Computed values

Within LAK on r2SCAN geometries, an O atom (bonded to 1 In, 2 Ga and 1 Zn; to 1 In and 2 Ga without the defect; 3.48 Å from the defect) at an O vacancy holding two H (charge +2; as one H on metal and a hydroxyl; the missing O was bonded to 1 In and 2 Ga; nearest metals Ga at 1.9 Å, Ga at 2.1 Å, In at 2.3 Å, Zn at 2.9 Å and Zn at 3.1 Å) in a-InGaZnO4 (remark: such values missed their lab check; a learned potential made the glass; includes a lasting rearrangement of the glass) is found to have an oxygen-17 quadrupolar coupling C_Q of 4.05 MHz. the F⁻-promoted hydrolytic rupture of the silicon–silicon bond in a SiH(SiH3)2-SiH3 cluster representing silicon in aqueous medium (3 further explicit waters, etchant at 1 mol/L, associative path) was studied in ωB97M-V/C-PCM//B3LYP-D4 (remark: this method missed its lab check; the change with temperature is unreliable), where its log10 of the Eyring rate constant per bond (s⁻¹) at 80 °C and 1 M etchant equals -6.5. Within detailed balance with unit sticking on optB88-vdW//rev-vdW-DF2, W(CH3)6 adsorbed on W(110) (remark: the same calculation in rev-vdW-DF2 missed its lab check on binding energies) is found to have a log10 k_des (s⁻¹) at 200 °C of 7.1, a log10 k_des (s⁻¹) at 300 °C of 8.7 and a log10 k_des (s⁻¹) at 400 °C of 9.7. The reaction C2H3O2* + H2O → AcOH + OH* at a full inhibitor layer of acetic acid (bound by AcOH + OH* → C2H3O2* + H2O; 4.5 per nm²) on hydroxylated m-ZrO2(-111) with 4.5 bridging OH/nm² (1.33 nm² cell) was studied in HSE06-D3(BJ)//r2SCAN+rVV10 (remark: r2SCAN+rVV10 missed its lab check on layers' densities and losses; a higher saddle may lie on the way; the saddle may be that of another motion), where its transition-state energy relative to the adsorbed state equals 1.39 eV and its apparent barrier (transition state vs. separated reactants) equals 0.26 eV. Within PBE0-D3(BJ)//ωB97X-D3(BJ), the gas-phase dissociative electron attachment e⁻ + GeMe2Cl2 → GeMe2Cl + Cl⁻ (remark: not checked against measurements) is found to have a minimum energy thermochemically required for the reaction at 0 K of 0.71 eV. Within DFT (PBEsol), HfO2 with the tetragonal P42/nmc structure (clamped to the polar phase's (101) plane at -1% biaxial strain, in its own lowest orientation) (remark: not checked against measurements) is found to have a calculated energy band gap of 4.54 eV. The reaction O-H* + MoCl5 → O-MoCl4* + HCl at a full inhibitor layer of bis(dimethylamino)dimethylsilane (bound by SiMe2(NMe2)2 + H* → SiC4H12N* + C2H7N; 1.4 per nm²), less one molecule per cell, on Cu2O(100) with a bridging OH density of 5.6 nm⁻², as a model of the native oxide on Cu (1.43 nm² cell, gas at 10 Pa) was studied in transition-state theory on r2SCAN+rVV10 (remark: not checked against measurements; with estimated vibrations), where its log10(r_net / s⁻¹) per site at 250 °C, competing reactions neglected equals 4.1, its log10(r_net / s⁻¹) per site at 400 °C, competing reactions neglected equals 4.1 and its log10(r_net / s⁻¹) per site at 550 °C, competing reactions neglected equals 4.0. Within PBEsol ΔSCF on HSE06 geometries, a Si atom (bonded to 3 N at 1.76 to 2.03 Å; 3.7 Å from the defect's centre; 5.4 Å into the amorphous Si3N4 from the interface) at an N vacancy (charge -3; 5.8 Å into the amorphous Si3N4 from the interface) in a stack of SiO2 on Si3N4 (remark: atoms' shifts narrowly missed their lab check; one small model of the interface; atoms move off their sites; the frozen core made Si's shifts 12% too large in test molecules) is found to have a Si 2p CLS vs. mean BE inside defect-free a-Si3N4 of -2.65 eV, a Si 2p initial-state shift with respect to the average binding energy in the interior of the amorphous Si3N4 without the defect of -2.51 eV and a final-state contribution to the Si 2p core-level shift relative to the mean line inside defect-free amorphous Si3N4 of -0.14 eV. Within RPBE//r2SCAN+rVV10, the reaction AlMe3 → AlMe2* + Me* (AlMe3 = trimethylaluminium) on clean Co(0001) (0.84 nm² cell) (remark: not checked against measurements) is found to have a ΔE_rxn (separated reactants → adsorbed products) of -0.38 eV. Within scalar-relativistic r2SCAN, a neutral Sr atom interacting with a neutral Sn atom in vacuum (lowest electronic state found) is found to have a splitting between the two lowest-energy electron configurations found (R = 0.3 Å) of 0.41 eV, a splitting between the two lowest-energy electron configurations found (R = 0.35 Å) of 0.42 eV, a splitting between the two lowest-energy electron configurations found (R = 0.4 Å) of 0.47 eV, a splitting between the two lowest-energy electron configurations found (R = 0.45 Å) of 0.05 eV, a splitting between the two lowest-energy electron configurations found (R = 0.5 Å) of 0.35 eV and a splitting between the two lowest-energy electron configurations found (R = 0.7 Å) of 0.09 eV. The reaction Hf(NMe2)4 → Hf(NMe2)3* + NMe2* (opening one of the surface's Si-N bonds; Hf(NMe2)4 = tetrakis(dimethylamido)hafnium) on F/NH-terminated amorphous Si3N4 (4.3 F nm⁻², 4.3 NH nm⁻²) (1.16 nm² cell, gas at 10 Pa) was studied in transition-state theory on HSE06-D3(BJ)//r2SCAN+rVV10 (remark: r2SCAN+rVV10 missed its lab check on sticking probabilities; crowded by its periodic images; its edge-sharing tetrahedra may be unusually reactive; one patch of a glass that a learned potential made; the saddle may be that of another motion; the slab has a lower form), where its log10 of the first-order rate constant for reaction of the adsorbed species, in s⁻¹, at 250 °C equals 9.1. F_Si in CoSi (cobalt monosilicide) in P213, #198 was studied in RPBE + defect scattering theory (remark: not checked against measurements; only the initial slope, as a whole at.% may add far less; may not be converged with the cell's size; it's magnetic in only some functionals), where its specific residual resistivity (dilute limit) equals 931 μΩ cm per at.%. Within DFT (r2SCAN), an In atom (bonded to 5 O; 3.77 Å from the defect) at interstitial H (charge -1; as a hydroxyl; nearest metals In at 2.6 Å, In at 2.7 Å, In at 3.0 Å, Zn at 3.0 Å and In at 3.2 Å) in a-InGaZnO (In:Ga:Zn = 4:2:3) (remark: such values missed their lab check, which had only other elements; a learned potential made the glass; metals trap two of the electrons, and in HSE06 such forms are almost never as stable as charge +1) is found to have a ¹¹⁵In quadrupole coupling C_Q (eQV_zz/h) of 122 MHz and a η (EFG) of 0.66. Within transition-state theory with Eckart tunneling on ωB97M-V//ωB97X-D3(BJ), the gas-phase formation of WHCl4 and SiHCl3 from WCl5 and SiH2Cl2 via ligand exchange (remark: not checked against measurements; strong spin-orbit coupling is left out) is found to have a log₁₀ of the rate coefficient in cm³ molecule⁻¹ s⁻¹ at 100 °C in the high-pressure limit of -23.2, a log₁₀ of the rate coefficient in cm³ molecule⁻¹ s⁻¹ at 200 °C in the high-pressure limit of -21.5, a log₁₀ of the rate coefficient in cm³ molecule⁻¹ s⁻¹ at 300 °C in the high-pressure limit of -20.4 and a log₁₀ of the rate coefficient in cm³ molecule⁻¹ s⁻¹ at 400 °C in the high-pressure limit of -19.5. The reaction Ru(tmm)(CO)3 → Ru(tmm)(CO)2* + CO* (Ru(tmm)(CO)3 = tricarbonyl(trimethylenemethane)ruthenium) at a full inhibitor layer of trichloro(propyl)silane (bound by Si(nPr)Cl3 → SiC3H7Cl2* + Cl*; 1.7 per nm²), less one molecule per cell, on bare TiN(100) (1.78 nm² cell, gas at 10 Pa) was studied in transition-state theory on rev-vdW-DF2//r2SCAN+rVV10 (remark: not checked against measurements; from a constrained structure, not a true saddle; its electronic state is in doubt; with estimated vibrations), where its Arrhenius activation energy referenced to the adsorbed state at 250 °C equals 0.98 eV, its log10 of the first-order rate constant for reaction of the adsorbed species, in s⁻¹, at 250 °C equals 3.7, its base-10 logarithm of the reverse rate coefficient in s⁻¹ at 250 °C equals 5.6 and its log10 of the forward rate per site in s⁻¹ at 250 °C, ignoring the reverse reaction equals -1.8. Within HSE06 ΔSCF on r2SCAN geometries, an O atom (neighbours Ga at 1.89 Å (which has 5 O), In at 2.11 Å (6 O), In at 2.14 Å (5 O); 2.81 Å from the defect) at an O vacancy holding one H (charge -1; as H on metal; the missing O was bonded to 1 In and 2 Ga; nearest metals Ga at 1.9 Å, In at 2.0 Å, Ga at 2.4 Å, Ga at 3.4 Å and Ga at 3.6 Å) in amorphous In-Ga-O with In:Ga = 1:5 (remark: not checked against measurements; a learned potential made the glass; metals trap two of the electrons, and in HSE06 such forms are almost never as stable as charge +1; without the cell's charged background, about 0.2 eV higher per unit of positive charge) is found to have a ΔEB(O 1s) with respect to the pristine-film O average of -0.81 eV. Within RPBE on rescaled r2SCAN geometries, an unsupported 1.83-nm-thick nanosheet with (100) faces, made of ZrN (zirconium nitride) in Fm-3m, #225 (8 atomic layers, 300 K, current along [001]) (remark: not checked against measurements) is found to have a ballistic-limit G/W of 22.2 G₀/nm, a conductance per unit cross-section in the ballistic limit of 0.932 ×10¹⁵ S/m², a specific ballistic conductance (G/A) divided by its bulk value of 0.905 and a σ/σ_bulk in the constant relaxation time approximation with τ = τ_bulk of 0.827. copper atom replacing sulfur in a free-standing 2H-MoS2 monolayer was studied in hybrid DFT (HSE06), where its favoured charge state q for EF in the middle of the gap equals 0.00 e, its highest accessible stable charge state q equals 1 e and its minimum stable defect charge q_min equals -1 e. Within DD-RSH-CAM, Sn_Zn in ZnSe (zinc selenide) (remark: a charge may not be stable) is found to have a transition level ε(+2/+1) measured from the VBM of 1.61 eV, a transition level ε(+2/+1) measured down from the CBM of 1.47 eV, a transition level ε(+1/0) measured from the VBM of 1.82 eV and a transition level ε(+1/0) measured down from the CBM of 1.27 eV. the gas-phase dissociative electron attachment e⁻ + Ir(EtCp)(C2H4)2 → Ir(C2H4)2⁻ + EtCp was studied in r2SCAN-D4//ωB97X-D3(BJ) (remark: not checked against measurements), where its minimum energy thermochemically required for the reaction at 0 K equals 2.77 eV. Within HSE06 on r2SCAN geometries, a Ga atom (bonded to 4 O; 3.93 Å from the defect) at interstitial H (charge -1; as a hydroxyl; nearest metals Zn at 2.3 Å, Zn at 2.4 Å, Ga at 2.5 Å, In at 2.7 Å and In at 3.0 Å) in a-InGaZnO (In:Ga:Zn = 1:2:1) (remark: such values missed their lab check; a learned potential made the glass; metals trap two of the electrons, and in HSE06 such forms are almost never as stable as charge +1) is found to have a C_Q(⁷¹Ga) of 6.5 MHz. Hf(NEtMe)4 adsorbed on amorphous SiO2 with 4.1 OH per nm² (coverage 0.69 per nm², intact) was studied in r2SCAN+rVV10 (remark: one small patch, and a learned potential made the glass; the surface is metastable, as it has a lower form; at best metastable, as a reacted form is lower in r2SCAN+rVV10), where its adsorption-induced deformation energy of the surface equals 2.80 eV, its molecular deformation energy on adsorption equals 1.25 eV, its interaction energy between the distorted adsorbate and distorted surface equals -5.57 eV and its dispersion component of the adsorption energy from the nonlocal correlation functional equals -0.96 eV. Within r2SCAN+rVV10, a Si atom (bonded to H and 3 Cl) of intact adsorbed SiHCl3 on bare RuAl(110) surface (coverage 1.00 per nm²) (remark: at best metastable, as a reacted form is lower) is found to have a bonded Si–H distance of 1.47 Å, a shortest Si–Cl bond length of 2.03 Å, a length of the longest silicon–chlorine bond of 2.05 Å and a Δz above the uppermost heavy atom of the adsorbate-free surface of 3.3 Å. polar orthorhombic (Pca21) Hf0.5Zr0.5O2 with Ge on 6.25% of the cation sites ((001) film at +1% biaxial strain, one quasi-random Hf15Zr15Ge2O64 cell, uniform polarization reversal with the polar and spacer layers swapping roles) was studied in r2SCAN+rVV10, where its volume per cation at the transition state equals 34.19 Å³ and its calculated energy band gap (at the transition state) equals 4.50 eV. Within r2SCAN+rVV10, the etch step *ReO + *O → ReO2(g) (the Re is an adatom, and takes O from the terrace) on (0001) surface of rhenium carrying 1.0 O per nm² on the terrace (1.05 nm² cell) (remark: not checked against measurements) is found to have a ΔE‡ of 0.71 eV and a reverse activation barrier relative to the adsorbed products of 0.35 eV. Within ωB97X-D3(BJ), the gas-phase silylation IrCl3 + SiH4 → Ir(SiH3)Cl2 + HCl is found to have a transition-state entropy at 298 K and 1 bar (relative to the separated reactants, triplet path, step 1 of 2) of -146.1 J/(mol K) and a zero-point contribution to the transition-state enthalpy (relative to the separated reactants, triplet path, step 1 of 2) of 5.8 kJ/mol. The reaction Mo(CO)6 → Mo(CO)5* + CO at a full inhibitor layer of 2,2,6,6-tetramethyl-3,5-heptanedione (enol) (bound by Hthd + OH* → C11H19O2* + H2O; 1.8 per nm²) on amorphous Al2O3 with 7.2 OH per nm² (1.11 nm² cell, gas at 10 Pa) was studied in transition-state theory on rev-vdW-DF2//r2SCAN+rVV10 (remark: not checked against measurements; a structure isn't fully relaxed; from a constrained structure, not a true saddle; one patch of a glass that a learned potential made; the slab has a lower form; with estimated vibrations), where its log10 of the first-order rate constant for reaction of the adsorbed species, in s⁻¹, at 250 °C equals -36.2. HfCoP in Pnma (r2SCAN structure, axes b < a < c) was studied in PBEsol + Boltzmann transport with a constant relaxation time (remark: the same calculation in r2SCAN missed its lab check on Hall coefficients for a constant mean free path), where its ordinary Hall coefficient for B ∥ a and ωcτ ≪ 1 at 295 K (RH < 0 for electrons) equals -202 ×10⁻¹⁰ m³/C, its ordinary low-field Hall coefficient RH for B ∥ b at 295 K (negative for electrons) equals 7.21 ×10⁻¹⁰ m³/C, its initial slope dρ_H/dB of the ordinary Hall resistivity at 295 K for B ∥ c (negative if electron-like) equals 111 ×10⁻¹⁰ m³/C and its orientationally averaged weak-field ordinary Hall coefficient at 295 K equals -28.0 ×10⁻¹⁰ m³/C. Within HSE06 + Boltzmann transport with a constant mean free path, GaZr in I41/amd, #141 (r2SCAN structure) (remark: the same calculation in r2SCAN missed its lab check; the mean Hall coefficient's sign depends on the scattering that is assumed; so anisotropic that a polycrystal's value can lie far from the mean) is found to have an ordinary Hall coefficient for B ∥ a and ωcτ ≪ 1 at 295 K (RH < 0 for electrons) of 0.144 ×10⁻¹⁰ m³/C, an initial slope dρ_H/dB of the ordinary Hall resistivity at 295 K for B ∥ c (negative if electron-like) of 0.034 ×10⁻¹⁰ m³/C and an orientationally averaged weak-field ordinary Hall coefficient at 295 K of 0.107 ×10⁻¹⁰ m³/C. Within RPBE//rev-vdW-DF2, cyclo[CH2CH2CH2CH2CH]* + * → cyclo[CH2CH2CH2CHCH]* + H* over Ir(211) (remark: not checked against measurements) is found to have an energy change of the surface reaction, each species adsorbed on its own of -0.86 eV. Within DFT (PBEsol), the antipolar Pbca phase of Hf0.5Zr0.5O2 with Mn substituted on 9.38% of the cation sites and 4.69% of the O sites vacant for charge compensation (stress-free, one quasi-random Zr15Hf14Mn3O61 cell) (remark: not checked against measurements) is found to have a short lattice constant of the pseudocubic cell of 5.026 Å, an intermediate pseudocubic lattice constant of 5.083 Å and a longest cell edge in the pseudocubic setting of 5.180 Å. Within RPBE + harmonic transition-state theory, N migration by the interstitial mechanism in Fe in Im-3m (ferromagnetic, under 1 bar each of NH3 and H2, as if the solution stayed dilute and no compound formed) (remark: this method missed its lab check on diffusivities) is found to have a common logarithm of the permeability coefficient in atoms per metre per second at 100 °C of 2.1 and a common logarithm of the permeability coefficient in atoms per metre per second at 400 °C of 11.8.